First-principles data

Ba₅Ho₈Zn₄O₂₁ (I4/m, tetragonal) was studied in r²SCAN, where its electron effective mass in the ab plane equals 5.8 m_e and its c-axis electron effective mass equals 1.0 m_e.

Ca₃Ni₂Ge₄ (C2/m, monoclinic) was studied in r²SCAN, where its position of the reflectivity dip equals 470 nm and its reflectance R(λ_dip) equals 39 %.

Within r2SCAN+rVV10, Y₆IrSb₂ (P-62m, hexagonal) is found to have a N_4d(EF) of Y in states/(eV·Y atom) of 0.51, a N_5d(EF) of Ir in states/(eV·Ir atom) of 0.17, a N_5s(EF) of Sb in states/(eV·Sb atom) of 0.009 and a N_5p(EF) of Sb in states/(eV·Sb atom) of 0.066.

K₆AlSb₃ (P2₁/m, monoclinic) was studied in r2SCAN+rVV10, where its occupied Sb 5p band center relative to the valence band maximum equals -1.18 eV.

RbZn(SO₄)Cl (P2₁/c, monoclinic) was studied in r²SCAN, where its splitting of the top two valence bands equals 0.00 eV.

Within r2SCAN+SOC, Mg2HgS3 (Fdd2) is found to have a spin splitting of the valence band of 0.00 meV and a spin splitting ΔCB of 0.00 meV.

Within r2SCAN+rVV10, Ag₃RuBr₆Cl₂ (C2/m, monoclinic) is found to have an average net Bader charge per Ag atom of 0.65 e, an average net Bader charge per Ru atom of 1.06 e, an average net Bader charge per Br atom of -0.34 e and an average net Bader charge per Cl atom of -0.50 e.

Within r²SCAN, MgRh₆Ir (Fm-3m, cubic) is found to have a reflectivity for light of wavelength 450 nm of 75 %, a reflectivity for light of wavelength 550 nm of 82 %, a reflectivity for light of wavelength 633 nm of 83 % and a reflectivity for light of wavelength 650 nm of 83 %.

Within r2SCAN+U shifted to the HSE06 gap, AlWO₄ (Cmmm, orthorhombic) is found to have a n (E ∥ a, λ = 589 nm) of 2.47, a b-axis refractive index at 589 nm of 2.16 and a refractive index nc at 589 nm of 2.59.

Within r²SCAN, MgHf₂Zr₂ (C2/c, monoclinic) is found to have a density of states at the Fermi energy including spin-orbit interaction of 0.97 per eV per atom and an E_coh with spin-orbit coupling of 4.92 eV atom⁻¹.

TiPtCu (Cmcm, orthorhombic) was studied in r²SCAN, where its density of states at the Fermi energy including spin-orbit interaction equals 0.62 per eV per atom and its E_coh with spin-orbit coupling equals 5.17 eV atom⁻¹.

Ca₄SnSb (P4/mmm, tetragonal) was studied in r²SCAN, where its imaginary part of the interband dielectric function at 0.5 eV equals 0.19, its imaginary part of the interband dielectric function at 0.75 eV equals 0.08, its imaginary part of the interband dielectric function at 1 eV equals 0.16, its imaginary part of the interband dielectric function at 1.25 eV equals 3.5, its imaginary part of the interband dielectric function at 1.5 eV equals 2.5 and its imaginary part of the interband dielectric function at 2 eV equals 4.7.

Within r²SCAN, TlGaSi3O8 (P-1) is found to have a mean atoms-in-molecules (AIM) basin volume for Tl of 31.5 Å3, a mean atoms-in-molecules (AIM) basin volume for Ga of 8.6 Å3, a mean atoms-in-molecules (AIM) basin volume for Si of 2.8 Å3 and a mean atoms-in-molecules (AIM) basin volume for O of 17.7 Å3.

Within r2SCAN+rVV10, Sr₃Pd₄Sb₄ (Immm, orthorhombic) is found to have an imaginary part of the interband dielectric function at 3 eV of 8.0 and an imaginary part of the interband dielectric function at 5 eV of 6.8.

Within r²SCAN, Sc₄Zr₅ (I4/mmm, tetragonal) is found to have a reflectivity for light of wavelength 450 nm of 51 %, a reflectivity for light of wavelength 550 nm of 50 %, a reflectivity for light of wavelength 633 nm of 57 % and a reflectivity for light of wavelength 650 nm of 58 %.

Fe₂Cr₃O₁₂ (Pbcn, orthorhombic) was studied in r2SCAN+U, where its magnetic moment per atom equals 0.0 μ_B/atom.